gas-phase atomization of AuH to Au + H / B2GP-PLYP-D3(BJ)//ωB97X-D3(BJ) (remark: not checked against measurements) / BDE at 0 K 2.95 eV
otherwise adsorbate-free Ge(001)-(2×1), reaction SiH2Cl* → SiH2* + Cl* (decomposition of an adsorbed fragment; the group's Cl moves to a surface Ge atom that is three or more bonds from its site, and its Si atom bonds to a surface Ge atom that is two bonds from its site) at the two atoms of one dimer (Ge-SiH2Cl and Sn-Cl), 2.56 nm² cell / r2SCAN+rVV10 (remark: this method missed its lab check on barriers; a higher saddle may lie on the way; a lower path may exist; a state with two lone dangling bonds may have a lower, spin-polarized form; other bonds change too) / activation energy E$_{a}$ 1.22 eV / backward reaction barrier 0.75 eV
CH$_{3}$C(CH$_{2}$)(CH$_{3}$)N adsorbed on Si-terminated t-WSi$_{2}$(112) / RPBE//rev-vdW-DF2 (remark: the same calculation in rev-vdW-DF2 missed its lab check) / formation energy E$_{f}$ with respect to gaseous CH$_{4}$, NH$_{3}$ and H$_{2}$ 3.66 eV
third intermediate in the aqueous cleavage of the Si-N bond of Si(NH2)2F-NHSiH3 (a cluster model of silicon nitride) by acid hydrolysis with H3O⁺, 6 further explicit waters, etchant at 1 mol/L, associative path; at this point: adduct / B3LYP-D4/C-PCM / Si(central)–N(leaving) bond length 1.711 Å / internuclear separation R(Si–O) of the new bond 1.650 Å / angle between the newly formed bond and the leaving-group bond 128 deg
N vacancy with added F near the interface of SiO2 on the polar faces of GaN, 1.3 Å into the GaN from interface 1, the Ga face, (0001), of GaN against SiO2 / HISS (remark: one site in one model; the defect moves or rebonds away from this site; includes a wider rearrangement of the stack; not checked against measurements) / fluorine binding energy (positive when bound, relative to the free atom) for a charge-conserving reaction at q = 0 4.84 eV / binding energy with respect to free atomic fluorine for a Fermi level at the GaN conduction-band edge (positive means favourable) 4.33 eV
gas-phase reaction Ir(MeCp)(CO)2 + NH3 → Ir(NH2)(CO)2 + MeCpH / r2SCAN-D4//PBE0-D3(BJ) (remark: not checked against measurements; the saddle lies below the separated products; the barrier from the reactants' complex may be much higher) / Δ‡H (one step, 298 K, from separated reactants) 88.6 kJ/mol
InGaZnO$_{4}$ with an amorphous structure, O atom (bonded to 2 In and 2 Zn at 1.96 to 2.49 Å), defect-free, quenched sample 3 / DFT (r2SCAN) (remark: such values missed their lab check; a learned potential made the glass) / ¹⁷O quadrupolar coupling constant C_Q 3.88 MHz / asymmetry η$_{Q}$ of the quadrupole coupling tensor 0.17
the aqueous cleavage of the Ga-N bond of Ga(OH)2(H2O)-NHGa(OH)2(H2O) (a cluster model of GaN) by HF2⁻ with NH4⁺, 3 further explicit waters, etchant at 1 mol/L, its parts already together, a path on which the metal first binds the new group / ωB97M-V/C-PCM//B3LYP-D4 (remark: this method missed its lab check; includes the metal's uptake of water; the metal may hold too few waters; forms with a further bridge, which can be much lower, were left out) / product-complex free energy at 25 °C, referenced to the free reactants -33.6 kJ/mol